Computed values

Q: What does B3LYP-D4/C-PCM with no outer waters give for [Cu(C₁₀H₁₃N₂O₈)(H₂O)]2− in water (distorted tetrahedral, singlet, ligand bound by 1 amine N and 2 carboxyl O, protonated at amine N; ligand, in any protonation state: ethylenediaminetetraacetate)?
A: The shortest Cu–O bond distance to the ligand's carboxyl O is 2.073 Å, the longest bond distance between Cu and a carboxyl O of the ligand is 2.158 Å, the d(Cu–N_amine) is 2.275 Å and the Cu–O distance to the aqua ligand is 2.054 Å.